{"compound": "Y-Cu-Zn compound YCu2Zn", "space_group": "Pnma, No. 62", "system": "(100) surface, 6.8 Å film", "method": "r2SCAN+SOC", "work function φ [eV]": 4.23}
{"compound": "La3Y3P2S4", "space_group": "Cm", "method": "r²SCAN", "electronic density of states near the Fermi level (within about 0.4 eV) [states/eV per atom]": 0.398, "excess enthalpy over a mechanical mixture of C2/m Y3PS2 and C2/m La3PS2 [meV/atom]": 18.78}
{"compound": "yttrium palladium silicide YPd7Si2", "space_group": "I4/mmm, No. 139", "method": "SevenNet-l3i5 (machine-learned potential)", "remark": "without LO-TO splitting", "highest Γ-point phonon frequency [cm^-1]": 365}
{"compound": "Mg2CdHgSe4", "space_group": "I-42m", "system": "Bi substituting for Se, 1 in 16", "method": "HSE", "remark": "doubtful", "cell spin magnetic moment [μB]": 1, "largest atomic spin magnetic moment [μB]": 0.334}
{"compound": "SnSSe", "space_group": "P63mc, No. 186", "system": "two-dimensional structure, 4 layers", "method": "rev-vdW-DF2", "remark": "doubtful", "IP [eV]": 6.53}
{"compound": "Pt-Cu-Zn compound Pt2Cu3Zn3", "space_group": "Pmmm, No. 47", "system": "V_{Cu}^0 defect (next to 2 Cu, 4 Pt and 6 Zn), 32-atom cell", "method": "r²SCAN", "electronic density of states near the Fermi level (within about 0.4 eV) [states/eV per atom]": 0.284}
{"compound": "Y-Au-Al compound Y5Au4Al", "space_group": "P4/mmm, No. 123", "system": "(110) surface, 5.0 Å film", "method": "r²SCAN", "remark": "doubtful", "electronic density of states near the Fermi level (within about 0.2 eV) [states/eV per atom]": 1.045}
{"compound": "Ba-La-Ir compound BaLa8Ir4", "space_group": "P-1, No. 2", "system": "La_{i}^0 defect, 26-atom cell, from the pure elements", "method": "r²SCAN", "ΔEf [eV]": 0.86}
{"compound": "CrAsSe", "space_group": "P213", "system": "(001) surface, 9.0 Å film", "method": "r²SCAN", "magnetic moment [μ_B/atom]": 1.00}
{"compound": "NaLiRaSnSe4", "space_group": "I-4, No. 82", "method": "MS-PBEl", "average volume per atom [Å^3/atom]": 30.2}
{"compound": "hafnium tin oxide HfSnO4", "space_group": "P2/c, No. 13", "system": "(010) surface, 11.5 Å film", "method": "HISS", "CBM depth below vacuum [eV]": 3.37}
{"compound": "CoCu3In6", "space_group": "P3m1", "system": "neutral Cu interstitial, 30-atom cell, from the pure elements", "method": "r2SCAN+rVV10", "ΔEf [eV]": 0.94}